GGA-PBEsol gives monoclinic InCuH2O2 (space group C2) a mean distance from the In site to its 4 nearest neighbours of 2.575 Å. GGA-PBE predicts that monoclinic InAlN2 (space group Cm) has a mean distance from the In site to its 4 nearest neighbours of 2.150 Å. rev-vdW-DF2 gives InB3N2P2 (space group Cm) a mean distance from the In site to its 4 nearest neighbours of 2.186 Å. GGA-PBE gives In3SbP2 (space group Cc) a mean distance from the In site to its 4 nearest neighbours of 2.679 Å. GGA-PBE gives monoclinic Lu4InNbO10 (space group Cc) a mean distance from the In site to its 4 nearest neighbours of 2.079 Å. r²SCAN gives InAl3N4 (space group Cm) a mean distance from the In site to its 4 nearest neighbours of 2.112 Å. GGA-PBE predicts that InGa5As6 (space group Cm) has a mean distance from the In site to its 4 nearest neighbours of 2.640 Å. GGA-PBEsol gives In2ScBN4 (space group Cm) a mean distance from the In site to its 4 nearest neighbours of 2.146 Å. GGA-PBE gives InAl2BN4 (space group Pm) a mean distance from the In site to its 4 nearest neighbours of 2.090 Å. GGA-PBE predicts that monoclinic GaInN2 (space group Cm) has a mean distance from the In site to its 4 nearest neighbours of 2.158 Å. r²SCAN predicts that monoclinic GaIn3PSb2As (space group Pm) has a mean distance from the In site to its 4 nearest neighbours of 2.716 Å. GGA-PBEsol predicts that monoclinic In2PAs (space group Cm) has a mean distance from the In site to its 4 nearest neighbours of 2.591 Å. GGA-PBEsol predicts that monoclinic In4As3Sb (space group Cm) has a mean distance from the In site to its 4 nearest neighbours of 2.686 Å. GGA-PBE predicts that GaIn2BN4 (space group Cm) has a mean distance from the In site to its 4 nearest neighbours of 2.131 Å. GGA-PBEsol predicts that monoclinic GaInB2N4 (space group Cm) has a mean distance from the In site to its 4 nearest neighbours of 2.057 Å. LDA predicts that monoclinic ScInN2 (space group Cm) has a mean distance from the In site to its 4 nearest neighbours of 2.133 Å.